Q: What does SOGGA give for PtPd5As (space group P4/mmm, #123)?
A: The N(E) within ~0.4 eV of EF is 0.890 states/eV per atom.

Q: What does HISS give for Cr3CN(110) surface (space group Cmcm, #63) (slab thickness = 5.3 Å)?
A: The N(E) within ~0.2 eV of EF is 0.213 states/eV per atom.